Calculations on PdGeTeO6 (P-31c) with DFT-r2SCAN yield a net magnetic moment of 0.00 μB per atom.
With HSEsol, we obtain for orthorhombic Tl₂BaCu₂Se₅ (P222₁, No. 17) a net magnetic moment of 0.00 μB per atom.
With DFT-PBE, we obtain for monoclinic V6C5 (C2/m) a net magnetic moment of 0.00 μB per atom.
Calculations on LuPd2Ga (Fm-3m) with DFT-PBE yield a net magnetic moment of 0.00 μB per atom.
With DFT-r2SCAN, we obtain for GdAu (Pmma) a net magnetic moment of 0.00 μB per atom.
In experiments on Co2FeAl (Fm-3m), the saturation moment per atom is 1.38 μB (at 4.2 or 5 K). Calculations on cubic Co₂FeAl (F-43m, No. 216) with DFT-r2SCAN yield a net magnetic moment of 1.25 μB per atom.
With DFT-r2SCAN, we obtain for tetragonal ScAl (P4/mmm, No. 123) a net magnetic moment of 0.00 μB per atom.
With r²SCAN+rVV10, we obtain for AlCrO3 (R3c) a net magnetic moment of 0.60 μB per atom.
With DFT-r2SCAN, we obtain for LiCrSnO4 (Imma) a net magnetic moment of 0.00 μB per atom.
With r²SCAN+rVV10, we obtain for hexagonal PbThF₆ (P-6m2, No. 187) a net magnetic moment of 0.00 μB per atom.
Calculations on monoclinic BaTiGeO₅ (C2/c, No. 15) with DFT-r2SCAN yield a net magnetic moment of 0.00 μB per atom.
Calculations on KYCo2O5 (P4/mmm) with r²SCAN+U+rVV10 yield a net magnetic moment of 0.00 μB per atom.